hydroxylated hexagonal La₂O₃(0001) with a surface OH concentration of 10.0 × 10¹⁴ cm⁻², Zr atom (in C7H12NOZr; bonded to O, N and 5 C, and to 3 O of the surface) of the adsorbed product of the step O-Zr(C5H5)(NMe2)2* + H2O → O-Zr(C5H5)(NMe2)(OH)* + HNMe2 (earlier: ZrCp(NMe2)3 binds at O-H and loses NMe2 as HNMe2), coverage 0.83 per nm²; PBEsol ΔSCF on r2SCAN+rVV10 geometries (remark: not checked against measurements; one of several forms of this termination; the surface is metastable, as it has a lower form; the product may have lower forms; a little less sure, as it converged slowly; less sure for a transition metal in a compound); Zr 3d5/2 core-level shift (CLS) vs. gas-phase CpZr(NMe2)3 Zr bonded to 3 N and 5 C: -0.81 eV
hydroxylated monoclinic ZrO2(-111), with 4.5 bridging OH per nm², surface Zr atom (bonded to 6 O, and to N of the adsorbate; 1.6 Å below the adsorbate-free surface's top heavy atom) beside intact adsorbed imidazole, coverage 0.75 per nm²; r2SCAN ΔSCF on r2SCAN+rVV10 geometries (remark: its lab check passed, but had no case like this; less sure for a transition metal in a compound); Zr 3d5/2 core-level shift with respect to the substrate line: -0.27 eV; initial-state component of the Zr 3d5/2 binding energy shift with respect to the substrate line: -0.37 eV; Zr 3d5/2 final-state shift vs. the substrate line: 0.10 eV
bare Ru(0001), Zr atom (bonded to 4 N, and to 2 Ru of the surface) of intact adsorbed Zr(NEtMe)4, coverage 0.63 per nm²; PBEsol ΔSCF on r2SCAN+rVV10 geometries (remark: not checked against measurements; less sure for a transition metal in a compound); core-level Zr 3d5/2 binding-energy shift (relative to Zr bonded to 4 N in gaseous Zr(NEtMe)4, after adding the adsorbate-free surface's work function): 0.07 eV